{"formula": "GaVS2Se2", "sg": "P-6m2", "xc": "PBE", "magnetization M [μ_B/atom]": 0.2}